Q: What does r2SCAN give for N3TaZr (Pnma)?
A: The D_calc is 9.83 g/cm3, the decomposition energy (negative if stable) is 75 meV per atom, the cohesion energy is 7.05 eV per atom and the electronic DOS g(EF) is 0.08 per eV per atom.